reaction Al(N(CH3)2)2(Me-amd)* → Al(N(CH3)2)2* + Me-amd* on Al-terminated NiAl(100), Me-amd: N,N'-dimethylacetamidinate by harmonic transition-state theory on rev-vdW-DF2 (remark: this method missed its lab check on barriers; the barrier may be far too high, as the path may not begin at the reactant's lowest pose) -> log10 k<sub>fwd</sub> (s⁻¹) at 200 °C 6.1, log10 k<sub>fwd</sub> (s⁻¹) at 300 °C 7.4, log10 k<sub>fwd</sub> (s⁻¹) at 400 °C 8.2, log10 of the reverse rate coefficient in s⁻¹ per surface site at 300 °C, for unit coverages of the reacting species 5.0, log10 of the reaction probability per incident gas molecule at 300 °C 0.0
hydroxylated α-cristobalite SiO<sub>2</sub>(101) with 4.9 single silanols per nm², reaction O-Fe(C5H5)* + O3 → O-Fe(C5H5O3)* (oxidant's insertion; following O-H* + FeCp2 → O-Fe(C5H5)* + CpH; the grafted Fe is bonded to one O and one OH of the surface), 1.63 nm² cell by rev-vdW-DF2//r2SCAN+rVV10 (remark: not checked against measurements; a barrierless path may exist; one determinant describes ozone poorly) -> forward barrier from an intermediate state 0.29 eV, E<sub>TS</sub> − E(separated reactants) -0.68 eV, reverse reaction barrier 0.54 eV
the gas-phase ion-pair formation e⁻ + Mo(NtBu)(NMe2)2 → Mo(NtBu)(NMe2)⁻ + NMe2⁺ (rearranged) + e⁻ by r2SCAN-D4//ωB97X-D3(BJ) (remark: not checked against measurements; a ground state's spin is unsure) -> thermochemical threshold at 0 K 8.34 eV
amorphous GaZnO_x (Ga/Zn = 1/5), O atom (bonded to 4 Zn; 1.88 Å from the defect) at an O vacancy (charge +2; the missing O was bonded to 4 Zn; nearest metals Zn at 1.6 Å, Zn at 1.9 Å, Zn at 2.2 Å, Zn at 2.5 Å and Zn at 3.1 Å) by r²SCAN (remark: such values missed their lab check; a learned potential made the glass; includes a lasting rearrangement of the glass) -> oxygen-17 quadrupolar coupling C_Q 3.24 MHz, η (EFG) 0.68